With r²SCAN, we obtain for an O atom (bonded to 1 In and 2 Ga; 2.66 Å from the defect) at an O vacancy holding one H (charge -1; as H on metal; the missing O was bonded to 3 Ga; nearest metals Ga at 1.6 Å, Ga at 2.1 Å, Ga at 2.9 Å, In at 3.1 Å and In at 3.4 Å) in amorphous In-Ga oxide (In:Ga = 1:2) (remark: such values missed their lab check; a learned potential made the glass; metals trap two of the electrons, and in HSE06 such forms are almost never as stable as charge +1; includes a lasting rearrangement of the glass) a quadrupole coupling C_Q of ¹⁷O of 4.50 MHz and a field-gradient asymmetry η of 0.78.